crystal; system; functional; mean length of the bonds involved in the stretch [Å]; Cartesian interatomic force constant along the bond [eV/Å²]; fraction of the band's vibrational character from the assigned motion [%]
α-cristobalite SiO2(101) with 4.9 single silanols per nm²; "band of the Si-O stretch of O bonded to Hf and Si (mixed with the Hf-O stretch of O bonded to Hf and Si; one mode per cell) at the reacting site before the step Hf-O-H* + GaMe3 → Hf-O-GaMe2* + CH4 (earlier: HfCl4 binds at O-H and loses Cl as HCl, then H2O replaces the grafted group's Cl with OH, releasing HCl (three times)), 1.6 nm² cell"; r2SCAN+rVV10; 1.608; 26.6; 50